DFT results

H2O adsorbed on Ru(0001) precovered with 6.9 CH3 per nm², 1.02 nm² cell; optB88-vdW//rev-vdW-DF2 (remark: the same calculation in rev-vdW-DF2 missed its lab check on clean surfaces); Ead (negative = bound): -0.42 eV; weakening of adsorption relative to the clean surface (positive if weaker): 0.18 eV